DFT results

Hf₂Zr₂SnS₁₀ (C2/m), two-dimensional crystal, 2 ML by rVV10 -> electron effective mass m* 0.47 mₑ
CaAlAsO (P6₃mc) by LDA -> electron effective mass m* 0.31 mₑ
ScTaN₂O (Ima2) by r²SCAN -> electron effective mass m* 0.47 mₑ
K₂Cd₂STeSe (Cm) by r²SCAN -> electron effective mass m* 0.23 mₑ
chalcopyrite ZnSiAs₂ by PBEsol -> electron effective mass m* 0.34 mₑ
HfTeSe₄ (P2/m), two-dimensional crystal, 2 ML by LDA -> electron effective mass m* 0.17 mₑ
AgBi₂S₃F (P2₁/m) by PBEsol -> electron effective mass m* 0.51 mₑ
FrMnBr₃ (P6₃/mmc) by LDA+U (remark: not the ground state) -> electron effective mass m* 1.22 mₑ
InGa₅Se₅S (Cm), two-dimensional crystal, 1-layer-thick film by r2SCAN+D3(BJ) -> electron effective mass m* 0.19 mₑ
InGaAl₃Sb₅ (Imm2) by LDA -> electron effective mass m* 0.05 mₑ
SrCa3Cu2Sb2 (P-4m2) by r²SCAN (remark: doubtful: the gap is so narrow that the bands may be inverted) -> electron effective mass m* 0.16 mₑ
La4Y3AlO12 (P-1) by PBEsol (remark: doubtful) -> electron effective mass m* 2.56 mₑ